Computed values

zinc indium gallium oxide (ZnInGaO4) [R3m], point defect Sc_Zn, ordered model, q = +1, n_def = 1×10²⁰ cm⁻³, without phonon-carrier scattering by PBEsol (partly with r²SCAN force constants) + T-matrix and Boltzmann transport (remark: the same calculation in r2SCAN missed its lab check on dopants that give free carriers; the defect's scattering is probably a little low; the real, disordered material conducts heat much less well) => average defect scattering rate of 0.5 THz phonons from the force-constant difference alone 0.0029 ns⁻¹, average defect scattering rate of 1 THz phonons from the force-constant difference alone 0.039 ns⁻¹, average defect scattering rate of 1.5 THz phonons from the force-constant difference alone 0.23 ns⁻¹, average defect scattering rate of 2 THz phonons from the force-constant difference alone 0.97 ns⁻¹, average defect scattering rate of 3 THz phonons from the force-constant difference alone 13 ns⁻¹, average defect scattering rate of 4 THz phonons from the force-constant difference alone 12 ns⁻¹
3C-SiC [F-43m], Fe on C's site, charge +1, 1 unpaired electron, Fe relaxed off the site, like an interstitial beside a vacancy, no free-carrier scattering, 1e20 defects/cm³ by PBEsol (partly with r²SCAN force constants) + T-matrix and Boltzmann transport (remark: the same calculation in r2SCAN missed its lab check on dopants that give free carriers; the defect's scattering is probably a little low; leaves out scattering by the defect's spin or reorientation; from a small supercell, whose images affect the defect strongly; rough, as it relaxed to another structure than r2SCAN's; that move may be an artifact of one k-point; sensitive to a small gap between the defect's levels) => average defect scattering rate of 2 THz phonons from the force-constant difference alone 1.0 ns⁻¹, average defect scattering rate of 3 THz phonons from the force-constant difference alone 7.5 ns⁻¹, average defect scattering rate of 4 THz phonons from the force-constant difference alone 46 ns⁻¹, average defect scattering rate of 6 THz phonons from the force-constant difference alone 190 ns⁻¹, average defect scattering rate of 8 THz phonons from the force-constant difference alone 180 ns⁻¹, average defect scattering rate of 12 THz phonons from the force-constant difference alone 140 ns⁻¹
cubic diamond (C), point defect Li_C, q = +1, spin moment 2 μB, Li relaxed off-site, defect density 1e20 cm⁻³, without phonon-carrier scattering by r²SCAN + T-matrix and Boltzmann transport (remark: this method missed its lab check on dopants that give free carriers; leaves out scattering by the defect's spin or reorientation; rough, as an atom is too loosely held to be harmonic) => average defect scattering rate of 4 THz phonons from the force-constant difference alone 140 ns⁻¹, average defect scattering rate of 6 THz phonons from the force-constant difference alone 4.1 ns⁻¹, average defect scattering rate of 8 THz phonons from the force-constant difference alone 21 ns⁻¹, average defect scattering rate of 12 THz phonons from the force-constant difference alone 180 ns⁻¹, average defect scattering rate of 16 THz phonons from the force-constant difference alone 140 ns⁻¹, average defect scattering rate of 24 THz phonons from the force-constant difference alone 120 ns⁻¹
diamond cubic Si, point defect O_Si, uncharged, O shifted off its lattice site, akin to an interstitial next to a vacancy, 1E20 defects per cm³ by HSE06 (partly with r²SCAN force constants) + T-matrix and Boltzmann transport (remark: the same calculation in r2SCAN missed its lab check; from a small supercell, whose images affect the defect strongly) => average defect scattering rate of 1 THz phonons from the force-constant difference alone 0.93 ns⁻¹, average defect scattering rate of 1.5 THz phonons from the force-constant difference alone 12 ns⁻¹, average defect scattering rate of 2 THz phonons from the force-constant difference alone 280 ns⁻¹, average defect scattering rate of 3 THz phonons from the force-constant difference alone 92 ns⁻¹, average defect scattering rate of 4 THz phonons from the force-constant difference alone 130 ns⁻¹, average defect scattering rate of 6 THz phonons from the force-constant difference alone 150 ns⁻¹
beta-Ga2O3 [C2/m], point defect P_Ga, q = +2 defects at 1x10^20 cm^-3 on fourfold (tetrahedral) Ga sites, ignoring scattering from mobile carriers by PBEsol (partly with r²SCAN force constants) + T-matrix and Boltzmann transport (remark: the same calculation in r2SCAN missed its lab check on dopants that give free carriers; the defect's scattering is probably a little low) => average defect scattering rate of 1.5 THz phonons from the force-constant difference alone 3.4 ns⁻¹, average defect scattering rate of 2 THz phonons from the force-constant difference alone 18 ns⁻¹, average defect scattering rate of 3 THz phonons from the force-constant difference alone 77 ns⁻¹, average defect scattering rate of 4 THz phonons from the force-constant difference alone 84 ns⁻¹, average defect scattering rate of 6 THz phonons from the force-constant difference alone 110 ns⁻¹
zinc-blende AlAs [F-43m], point defect C_Al, charge +1, defect conc. 1E20 cm-3, w/o free-carrier scattering by r²SCAN + T-matrix and Boltzmann transport (remark: this method missed its lab check on dopants that give free carriers; the defect's scattering is probably a little low) => average defect scattering rate of 0.5 THz phonons from the force-constant difference alone 0.0043 ns⁻¹, average defect scattering rate of 1 THz phonons from the force-constant difference alone 0.10 ns⁻¹, average defect scattering rate of 1.5 THz phonons from the force-constant difference alone 0.94 ns⁻¹, average defect scattering rate of 2 THz phonons from the force-constant difference alone 6.5 ns⁻¹, average defect scattering rate of 3 THz phonons from the force-constant difference alone 62 ns⁻¹, average defect scattering rate of 4 THz phonons from the force-constant difference alone 83 ns⁻¹
2H-AlN, point defect Cl_i, charge +1, defect conc. 1E20 cm-3, w/o free-carrier scattering by HSE06 (partly with r²SCAN force constants) + T-matrix and Boltzmann transport (remark: the same calculation in r2SCAN missed its lab check on dopants that give free carriers; the defect's scattering is probably a little low) => average defect scattering rate of 2 THz phonons from the force-constant difference alone 1.3 ns⁻¹, average defect scattering rate of 3 THz phonons from the force-constant difference alone 9.4 ns⁻¹, average defect scattering rate of 4 THz phonons from the force-constant difference alone 47 ns⁻¹, average defect scattering rate of 6 THz phonons from the force-constant difference alone 110 ns⁻¹, average defect scattering rate of 8 THz phonons from the force-constant difference alone 140 ns⁻¹, average defect scattering rate of 12 THz phonons from the force-constant difference alone 160 ns⁻¹
zinc-blende InP, point defect I_P, charge +2, defect conc. 1E20 cm-3, w/o free-carrier scattering by r²SCAN + T-matrix and Boltzmann transport (remark: this method missed its lab check on dopants that give free carriers; the defect's scattering is probably a little low) => average defect scattering rate of 0.5 THz phonons from the force-constant difference alone 0.074 ns⁻¹, average defect scattering rate of 1 THz phonons from the force-constant difference alone 2.5 ns⁻¹, average defect scattering rate of 1.5 THz phonons from the force-constant difference alone 53 ns⁻¹, average defect scattering rate of 2 THz phonons from the force-constant difference alone 65 ns⁻¹, average defect scattering rate of 3 THz phonons from the force-constant difference alone 35 ns⁻¹
zinc-blende GaAs, point defect H_i, charge -1, defect conc. 1E20 cm-3, w/o free-carrier scattering by HSE06 (partly with r²SCAN force constants) + T-matrix and Boltzmann transport (remark: the same calculation in r2SCAN missed its lab check on dopants that give free carriers; the defect's scattering is probably a little low; from a small supercell, whose images affect the defect strongly) => average defect scattering rate of 0.5 THz phonons from the force-constant difference alone 0.038 ns⁻¹, average defect scattering rate of 1 THz phonons from the force-constant difference alone 0.89 ns⁻¹, average defect scattering rate of 1.5 THz phonons from the force-constant difference alone 17 ns⁻¹, average defect scattering rate of 2 THz phonons from the force-constant difference alone 79 ns⁻¹, average defect scattering rate of 3 THz phonons from the force-constant difference alone 42 ns⁻¹, average defect scattering rate of 4 THz phonons from the force-constant difference alone 96 ns⁻¹
c-BN, point defect Al_i, charge +3, defect conc. 1E20 cm-3, w/o free-carrier scattering by r²SCAN + T-matrix and Boltzmann transport (remark: this method missed its lab check on dopants that give free carriers; the defect's scattering is probably a little low) => average defect scattering rate of 3 THz phonons from the force-constant difference alone 0.42 ns⁻¹, average defect scattering rate of 4 THz phonons from the force-constant difference alone 1.3 ns⁻¹, average defect scattering rate of 6 THz phonons from the force-constant difference alone 7.2 ns⁻¹, average defect scattering rate of 8 THz phonons from the force-constant difference alone 25 ns⁻¹, average defect scattering rate of 12 THz phonons from the force-constant difference alone 230 ns⁻¹, average defect scattering rate of 16 THz phonons from the force-constant difference alone 270 ns⁻¹